Within PBEsol, the band of the wag of CH2 bonded to two C (one mode per cell) at the reacting site after the step O-H* + Si(nPr)(OMe)3 → O-Si(nPr)(OMe)2* + MeOH on α-cristobalite SiO2(101) slab bearing 4.9 single silanols (≡Si-OH) per square nanometer of surface (supercell cross-section 1.6 nm²) (remark: not checked against measurements; the product may have lower forms) is found to have an infrared intensity I⊥ (per cell, field perpendicular to the surface plane) of 0.2 km/mol.

The band of the umbrella of GeH3 bonded to Si (mixed with the umbrella of GeH3 bonded to Ge; one mode per cell) at the reacting site after the step Ge2H6(g) → GeH3* + GeH3* (at neighbouring atoms of two dimers in one row (bare Si and bare Ge)) on otherwise H-terminated Si(001)-2×1 (supercell cross-section 2.4 nm²) was studied in PBEsol (remark: not checked against measurements; the product may have lower forms), where its infrared intensity I⊥ (per cell, field perpendicular to the surface plane) equals 140 km/mol.

Within rev-vdW-DF2, the band of the rock of NH2 bonded to Si (2 modes per cell) at the reacting site before the step N-H* + Si(nPr)Cl3 → N-Si(nPr)Cl2* + HCl on NH2/NH-terminated β-Si3N4(0001) (6.0 NH2 nm⁻², 6.0 NH nm⁻²) (supercell cross-section 1.5 nm²) (remark: not checked against measurements; less sure, as it couples to atoms that were held) is found to have an infrared intensity I⊥ (per cell, field perpendicular to the surface plane) of 0.0 km/mol.

Within rev-vdW-DF2, the band of the bend of OH bonded to two Hf (the 2nd highest in wavenumber of 4 such; one mode per cell) at the reacting site after the step O-H* + WF6 → O-WF5* + HF on hydroxyl-terminated monoclinic HfO2(-111) with 2.3 terminal and 2.3 bridged OH per nm² (supercell cross-section 1.3 nm²) (remark: not checked against measurements; the product may have lower forms) is found to have an infrared intensity I⊥ (per cell, field perpendicular to the surface plane) of 1.8 km/mol.

Within r2SCAN+rVV10, the band of the C-H stretch of CH3 bonded to N (the lower in wavenumber of 2 such; 2 modes per cell) at the reacting site after the step Ge-H* + SiMe3(NMe2) → Ge-NMe2* + SiHMe3 on H/Ge(100)-(2×1) at 1 ML coverage (one H on each dimerized Ge) (supercell cross-section 1.3 nm²) (remark: not checked against measurements; this method's intensities are noisy on Si and Ge, and weak ones by twofold or more; the product may have lower forms) is found to have an infrared intensity I⊥ (per cell, field perpendicular to the surface plane) of 16 km/mol.

The band of the antisymmetric Al-O stretch of OH bonded to three Al (mixed with the skeletal bend at OH bonded to three Al; bend of OH bonded to Al; 7 modes per cell) on hydroxylated α-Al2O3(0001) (5.1 terminal OH/nm², 5.1 bridging OH/nm²) (supercell cross-section 1.4 nm²) was studied in PBEsol (remark: not checked against measurements), where its infrared intensity I⊥ (per cell, field perpendicular to the surface plane) equals 2.8 km/mol.